Compound; Symmetry; Method; Remark; Net magnetic moment [μB/atom]
monoclinic CaFe11O16; No. 8; r2SCAN+U; -; 0.00
trigonal AlHRaSi; No. 156; r2SCANh; -; 0.00
monoclinic zinc iodate; No. 4; r2SCAN+D4; -; 0.00
FeOCl-type titanium nitride iodide; -; rev-vdW-DF2; -; 0.00
rhombohedral N2Sr4Te; No. 166; r2SCAN+rVV10; -; 0.00
trigonal Ba3Ga4Ge2H4; No. 156; r2SCAN; -; 0.00
cubic barium thorate; -; r2SCAN; -; 0.00
orthorhombic Ni2ScSi2V; No. 31; PBE; -; 0.00
Ba2AuTaO6; I4/mmm; r2SCAN; -; 0.00
cubic Bi4Ni3Zr3; No. 220; r2SCAN; -; 0.00
monoclinic F3Hg3O2Tl; No. 8; r2SCAN+rVV10; -; 0.00
cubic HfIr; No. 216; PBE; -; 0.00
rhombohedral MnTe3Zr; No. 148; r2SCAN+rVV10; -; 0.00
La4Pt2Cd2As5; R-3m; r2SCAN; -; 0.00
rhombohedral BO3Tl; No. 167; r2SCANh; -; 0.00
cubic thallium(I) orthovanadate; No. 217; r2SCAN+rVV10; -; 0.00
Cu4Zn3; C2/m; r2SCAN; -; 0.00
triclinic CrCs2P2; No. 2; r2SCAN+rVV10; -; 0.00
orthorhombic RuSiTi; No. 46; r2SCAN; -; 0.00
orthorhombic perovskite F3NaV; -; PBE; -; 0.00
CdI2-type zirconium ditelluride; -; PBE; -; 0.00
ZnCr2F12; R-3; r2SCAN+U; the magnetic order is undecided; 0.13
monoclinic palladium trichloride; No. 15; r2SCAN+rVV10; -; 0.25
monoclinic FLi4N; No. 15; r2SCAN; -; 0.00